Crystal & Symmetry & Case & Method & Remark & Result \\
\hline
dolomite (CaMg(CO3)2) & - & element: O, temperature: 1200, vacancies: 2 & PET-MAD corrected by r²SCAN+U, by classical dynamics & - & log10 of O's tracer diffusion coefficient (or its upper limit) at 1200 K with 2% of its sites empty, in dynamics under a potential corrected by DFT -6.79 cm²/s; log ionic conductivity of O (or its upper limit) at 1200 K with 2% of its sites empty -1.46 log₁₀ of S/cm; activation energy of O's diffusion with 2% of its sites empty, in dynamics under a potential corrected by DFT 0.58 eV \\
yttrium bismuth oxide (YBi3O6) & P2_1 & element: O, temperature: 1200, vacancies: 2 & PET-MAD corrected by r²SCAN, by classical dynamics & - & log10 of O's tracer diffusion coefficient (or its upper limit) at 1200 K with 2% of its sites empty, in dynamics under a potential corrected by DFT -5.41 cm²/s; log ionic conductivity of O (or its upper limit) at 1200 K with 2% of its sites empty 0.04 log₁₀ of S/cm; activation energy of O's diffusion with 2% of its sites empty, in dynamics under a potential corrected by DFT 0.67 eV \\
strontium bismuth oxide (SrBi2O4) & C2/c & - & PET-MAD corrected by r²SCAN+U, by classical dynamics & - & log10 of O's tracer diffusion coefficient (or its upper limit) at 1200 K with 2% of its sites empty, in dynamics under a potential corrected by DFT -6.45 cm²/s; log ionic conductivity of O (or its upper limit) at 1200 K with 2% of its sites empty -1.02 log₁₀ of S/cm \\
platinum vanadium oxide (PtVO4) & I4_1md & - & PET-OMat corrected by r²SCAN, by classical dynamics & an upper limit & log10 of O's tracer diffusion coefficient (or its upper limit) at 1200 K with 2% of its sites empty, in dynamics under a potential corrected by DFT -8.46 cm²/s; log ionic conductivity of O (or its upper limit) at 1200 K with 2% of its sites empty -2.88 log₁₀ of S/cm \\